Calculated properties

compound, space group, case, theory, remark, result
α-cristobalite SiO2(101) with a single-silanol density of 4.9 nm⁻², -, "band of the bend of CH bonded to two C and Ru (mixed with the Si-O stretch of OH bonded to Ru and Si; the 5th highest in wavenumber of 5 such; 7 modes per cell) at the reacting site before the step O-Ru(C5H5)* + HCOOH → O-Ru(O2CH)* + CpH (earlier: RuCp2 binds at O-H and loses Cp as CpH), 1.6 nm² surface cell", PBEsol, such values missed their lab check in r2SCAN+rVV10, harmonic freq. (intensity-weighted avg.) 828 1/cm
atomic N adsorbed on Rh(111) precovered with 1.9 acac per nm², -, "1.57 nm² cell, acac: acetylacetonate", r²SCAN+rVV10//rev-vdW-DF2, the same calculation in rev-vdW-DF2 missed its lab check on clean surfaces; the slab's lower magnetic state isn't used, formation energy ΔEf with respect to gaseous NH3 and H2 0.35 eV
clean Si(111)-2×2 with adatoms, -, "band of the Si-H stretch of SiH bonded to two Cl and Si (one mode per cell) at the reacting site after the step SiH2Cl2(g) → SiHCl2* + H* (at an adatom and the nearest rest atom (bare Si and bare Si)), 1.5 nm² cell", rev-vdW-DF2, the product may have lower forms, ⟨d⟩ of the stretching bonds 1.492 Å
amorphous phase of CaMgSi2O6, -, "reaction Si-O + NH3 → Si-NH2 + H-O of one molecule with one Si-O bond, lowest located in a site search for this bond type", r²SCAN on r²SCAN+rVV10 geometries, the same calculation in r2SCAN+rVV10 missed its lab check on reaction energies; a learned potential made the glass; the search is unsure in glasses with a metal, "energy of reaction from the separated gas molecule and glass, negative when energetically favored 0.18 eV"
zinc blende ZnSe, -, "Li-for-Zn substitution neighboring a Li-for-Zn substitution, charge 0, Cs symmetry, local vibrational mode: the 3rd highest of 4", r²SCAN, -, isotope shift of the harmonic wavenumber for ⁶Li in place of ⁷Li at both of the defect's Li 32.3 1/cm
reaction 3 Al(CH3CH(CH2)CH3)3(g) + 2 Ni(PF3)4(g) → Ni2Al3(s) + 9/2 CH3CH(CH3)CH3(g) + 9/2 CH3C(CH2)CH3(g) + 8 PF3(g), -, -, ωB97M-V with measured sublimation enthalpies and rev-vdW-DF2's formation energy of the solid, this method missed its lab check, enthalpy change of the reaction at 298 K -0.54 eV
zinc-blende GaP, F-43m, "Mg on Ga's site next to a vacancy of P, in its lowest form at each charge", DD-r²SCAN, not checked against measurements, (0/−) charge transition level above the VBM 1.40 eV; linear pressure coefficient of ε(0/-1) − E_VBM -33 meV/GPa; linear pressure coefficient of E_CBM − ε(0/-1) 15 meV/GPa
clean Ta(110), -, "ordered monolayer of the carboxylic acid C12H25NO2 (R-COOH → RCOO* + ½ H2, R = 11-aminoundecyl), grafting density 4.35 molecules/nm², 1 per simulation cell", rev-vdW-DF2, "this kind of calculation missed its lab check; such tilts were far too large; a carboxylate has bent over, and binds through its carbon too", chain tilt angle from the surface normal 37 deg
ferroelectric o-phase (Pca21) Hf0.5Zr0.5O2 (001) layer between two grounded W (110) contacts, -, "8 cation planes thick, ordered alloy, bcc W strained to fit the film, abrupt single-domain model, polarization counted from cubic fluorite, with Mo in place of the metal of the electrode's first plane at its top interface, polarized toward the top interface, planes counted from the interface that the polarization points away from", r²SCAN+rVV10, not checked against measurements, cation ⟨q_Bader⟩ in cation layer 7 2.66 e; cation ⟨q_Bader⟩ in cation layer 8 2.28 e
rhodium at the coincidence-lattice interface of copper (111) with the (0001) face of β-phase Si3N4, -, "Γ = 1/0.50 atoms/nm², 9:1 interface supercell, twisted by 0°, Si3N4 lattice strained -0.3% and -0.3%", r²SCAN, "not checked against measurements; an idealized interface, with no sites tried inside the Si3N4; the conductor would break within itself first; the fracture surfaces are metastable; includes a transfer of charge that parted faces wouldn't have", free-surface segregation energy of a solute from a substitutional site in bulk Cu to the Si3N4 fracture surface (negative if bound) 0.71 eV
Ruddlesden-Popper Sr5Ti4O13 in which potassium occupies 2 of the Sr sites and tantalum occupies 2 of the Ti sites in each 2-formula-unit cell, -, "minimum-energy configuration among those examined, symmetry C2, at zero applied stress", r²SCAN+rVV10, not checked against measurements, average distance from Ta to its bonded neighbors 1.973 Å; shortest Ta bond length 1.881 Å; Ta effective coordination number 5.8; maximum displacement of tantalum atoms from their ideal sites 0.14 Å; maximum displacement of oxygen atoms from their ideal sites 0.33 Å
gaseous CoCp(CO)(NMe3), -, name: carbonyl(cyclopentadienyl)(trimethylamine)cobalt, ωB97M-V//ωB97X-D3(BJ), not checked against measurements; a ground state's spin is unsure; spin-contaminated, adiabatic electron affinity (anion is a weakly bound complex of fragments) 0.41 eV
monoclinic HfO2, P21/c, "W on Hf's site next to a vacancy of O, charge +2, spin 1, on the O site with 3 Hf at a mean 2.08 Å, about C1 symmetry, nucleus: Hf with 7 O at 2.04 to 2.35 Å, 3.48 Å from the atom with the most spin", HSE06, hardly checked against measurements for such a metal; the isotropic part lacks core polarization, ¹⁷⁷Hf isotropic hyperfine parameter a_iso 12.2 MHz; ¹⁷⁷Hf anisotropic hyperfine parameter b (A∥ = a + 2b) 0.56 MHz
C diffusion along the (21-31) twin boundary in hcp Ru, -, -, PBEsol, the same calculation in r2SCAN missed its lab check, "activation energy for migration of interstitial C along [-12-1-3] 0.53 eV; migration barrier of the interstitial C (in the plane, perpendicular to [-12-1-3]) 1.50 eV"
polar Pca2₁ Hf0.5Zr0.5O2 containing Tb on 12.5% of cation sites together with compensating O-site vacancies on 3.12% of O sites, -, "cell relaxed to zero stress, single Hf14Zr14Tb4O62 SQS, all units switched together through Pbcm, oxygen penetrating the cation planes", r²SCAN+rVV10, not checked against measurements, polarisation switching barrier 165.0 meV per formula unit; end-point energy difference of the switching path (final minus initial) at fixed dopant arrangement 25.2 meV per formula unit; Ps = ΔP/2 along the c axis 70.0 μC cm⁻²
a-InGaZnO (In:Ga:Zn = 2:3:1), -, "Ga atom (neighbours O at 1.80, 1.82, 1.90 and 1.92 Å; nearest metal In at 3.00 Å), melt-quench model no. 3, without defects", r²SCAN, not checked against measurements; a learned potential made the glass, "ΔEB(Ga 1s, initial state) with respect to the pristine-film Ga average -0.01 eV"
unpassivated MgO(100) surface, -, "reaction Si2Cl6 → SiCl3* + SiCl3* (dissociative adsorption; SiCl3 = trichlorosilyl), 1.41 nm² supercell", ωB97M-V//r²SCAN+rVV10, not checked against measurements; that state lies past the path's highest saddle, adsorption energy of the reactant before it reacts (negative values mean binding) -1.89 eV
cubic Y2O3, -, "Si-for-Y substitution neighboring a Si-for-Y substitution, charge +2, on the Y site with 6 O at 2.25 to 2.33 Å, atom: O with 1 Si at 1.69 Å and 3 Y at 2.43 to 2.54 Å, 1.7 Å from the defect", HSE06 ΔSCF on r²SCAN geometries, such values missed their lab check, O 1s core-electron binding energy shift (ΔCEBE) relative to the pristine lattice 1.68 eV
a-InGaZnO (In:Ga:Zn = 1:1:4), -, "O atom (neighbours Zn at 1.89 Å (which has 3 O), Zn at 1.99 Å (4 O), In at 2.22 Å (4 O), In at 2.35 Å (6 O); 2.11 Å from the defect) at an O vacancy with one H 3.6 Å away (charge 0; as H on metal; the missing O was bonded to 2 In and 2 Zn; the metals nearest to the vacant site are In at 1.9 Å, In at 2.2 Å, Zn at 2.3 Å, Zn at 2.5 Å and In at 3.5 Å)", HSE06 on r²SCAN geometries, not checked against measurements; a learned potential made the glass; it may ionize in a larger cell; this form is never the stable one in HSE06, A_iso(¹⁷O) -42.5 MHz; principal ¹⁷O hyperfine coupling constant of smallest magnitude -30.3 MHz; principal value of A(¹⁷O) with the second-largest magnitude -30.6 MHz; oxygen-17 principal hyperfine parameter A of largest magnitude -66.6 MHz
amorphous oxide of Ga and Zn in the atomic ratio 1:5, -, "O atom (bonded to 4 Zn at 1.97 to 2.14 Å), melt-quench model no. 5, without defects", LAK on r²SCAN geometries, such values missed their lab check; a learned potential made the glass, ¹⁷O QCC (C_Q) -1.75 MHz
clean Al(111), -, "surface Al atom (bonded to 2 Al, and to 2 C and 2 Co of the adsorbate; 1.8 Å above the adsorbate-free surface's top heavy atom) beside reacted dicobalt hexacarbonyl tert-butylacetylene (rearranged), coverage = 0.91/nm2", r²SCAN ΔSCF on r²SCAN+rVV10 geometries, "its lab check passed, but had no case like this; other products may be lower", "Al 2p3/2 binding energy (referenced to the Fermi level, calibrated to one measured line) 72.95 eV; Al 2p3/2 relative binding energy (substrate line set to zero) 0.30 eV; Al 2p3/2 core-level shift excluding final-state screening, relative to the same line of the substrate 0.14 eV; screening component of the substrate-referenced aluminum 2p3/2 binding-energy shift 0.16 eV"
B4 ZnO, -, "H at an interstitial site neighboring an In-for-Zn substitution, total magnetic moment 1 μB for q = +1 and 0 μB for q = 0, metastable configuration at q = +1", HISS + one-dimensional multiphonon theory with HSE06 coupling, "one charge is never the lowest (negative U); the pair isn't bound at some charges; other routes probably dominate; depends on where the coupling is taken; such values missed their lab check badly, and real capture can be far faster", "direct multiphonon hole capture cross-section at room temperature, charge state 0 9.6e-19 cm²"
a regular Ge-Ge bond with added O near the interface of GeO2 on Ge(001), -, 1.1 Å into the Ge from interface 1, HSE06, one site in one model, "net spin polarization N↑ − N↓ in charge state -2 0.00 μ_B; O–Ge bond length, the shortest bond of the O atom, in charge state -2 1.780 Å; IAO charge on the oxygen atom (q = -2) -0.84 e"
a-InGaZnO (In:Ga:Zn = 4:2:3), -, "mean spectrum of 8 random O atoms, non-defective cell, melt-quench realization 5, spectrum broadened by 1 eV, photon energies calibrated using the experimental ZnO peak", LAK with a full core hole on r²SCAN geometries, such values missed their lab check; a learned potential made the glass, O K-edge onset energy (σ = 0.25 Mb) 531.96 eV; centroid energy of the O K-edge absorption spectrum between 528 and 548 eV 538.46 eV; energy of the 1st of 3 peaks in the oxygen K-edge X-ray absorption spectrum 534.3 eV; energy of the 2nd of 3 maxima in the oxygen K-edge X-ray absorption spectrum 535.9 eV; O K-edge XANES peak position (peak 3 of 3) 538.7 eV
amorphous phase of MgAl2O4, -, "one Ne atom, most stable site in a single supercell, center 2.49 Å from the nearest unperturbed host atom, shortest guest–host distance d(Ne–Mg) = 2.50 Å, static", r²SCAN+rVV10, a learned potential made the glass, harmonic wavenumber ν̃ of the highest-frequency guest mode in a rigid glass matrix 200 1/cm; 2nd highest harmonic frequency of the guest (host atoms fixed) 120 1/cm; 3rd largest harmonic wavenumber of the guest species with the host immobilized 110 1/cm
molybdenite (MoS2), "P6_3/mmc, #194", "N-for-S substitution neighboring a C-for-S substitution, 2H polytype, at the measured lattice, charge -1, C3v symmetry, local vibrational mode: the highest of 4, 2-fold degenerate", r²SCAN, -, "harmonic wavenumber 734 1/cm; harmonic vibrational wavenumber (fewer displacements, as in the comparison of functionals) 736 1/cm; harmonic vibrational wavenumber after ¹²C → ¹³C isotopic substitution of the defect's C 708 1/cm"
the reaction Zn(C2H5)(acac)* → Zn(C2H5)* + acac* on Co(0001), -, acac: acetylacetonate, rev-vdW-DF2, "this method missed its lab check; the path may not begin at the reactant's pose; no saddle, as the path falls straight to the products; the top lies below the separated reactants or products", peak energy of the proposed reaction pathway with respect to the gaseous reactant -1.77 eV
amorphous In-Ga-Zn oxide (In:Ga:Zn = 10:1:1), -, "O atom (bonded to 3 In and 1 Zn; 2.83 Å from the defect) at an O vacancy holding one H (charge +1; as H on metal; the missing O was bonded to 3 In and 1 Ga; nearest metals Ga at 1.8 Å, In at 2.2 Å, In at 2.5 Å, In at 2.8 Å and In at 3.6 Å)", HSE06 on r²SCAN geometries, such values missed their lab check; a learned potential made the glass; the structure isn't a minimum in HSE06, ¹⁷O QCC (C_Q) 3.80 MHz
S segregant at the Ta-terminated Mo(110)/WC-type TaN(0001) coincidence interface, -, "Γ = 1/1.05 atoms/nm², 15:14 interface supercell, twisted by 0.4°, TaN lattice strained 1.4% and -0.7%", r²SCAN, "this method missed its lab check; an idealized interface, with no sites tried inside the TaN; the host has moments that may be an artifact", "change in Griffith work of interfacial separation per solute atom (Rice-Wang, negative if embrittling), solute on the molybdenum fracture surface -3.89 eV; ΔW_sep (solute on the Mo fracture surface) -0.59 J m⁻²"
Ti-N bond-breaking reaction in wet etching of an oxidized titanium nitride surface (modeled as the cluster TiF3-NHTi(OH)3) by aqueous OH⁻, -, "hydrolytic pathway, 1 M etchant, 3 added explicit waters", PBE0-D3(BJ)/SMD//B3LYP-D4, "this method missed its lab check; the change with temperature is unreliable; rough, as its top isn't a saddle; the metal has fewer neighbors than in many solids, so may react far more easily than its film; the metal may hold too few waters; ωB97M-V's barriers on metals are below measured ones; forms with a further bridge, which can be much lower, were left out", log10 of the per-bond transition state theory rate in s⁻¹ at 80 °C in 1 M etchant 10.2
the reaction C2H5* → C2H4* + H* on Al/Ru-terminated RuAl(110), -, -, rev-vdW-DF2, -, "d(C–H) at the transition state for the bond being cleaved 1.51 Å; ν_imag of the transition state (magnitude, slab frozen) 803 1/cm; net Bader charge of the adsorbate at the transition state -0.39 e; change in forward activation energy on including zero-point energy -0.09 eV"
SiC, "F-43m, #216", "tensile loading in the [221] direction, uniaxial stress state", RPBE, the same calculation in r2SCAN missed its lab check, ideal tensile strength σ_ideal at the first Cauchy stress maximum 44.3 GPa